{"formula": "Zn2SSe(010) surface", "sg": "Cm", "case": "9.7 Å thick film", "xc": "Stillinger-Weber (force field)", "E_surf [J m-2]": 1.05}
{"formula": "LiTiO2(001) surface", "sg": "I41/amd", "case": "4.2 Å thick film", "xc": "DFT (r2SCAN)", "E_surf [J m-2]": 1.00}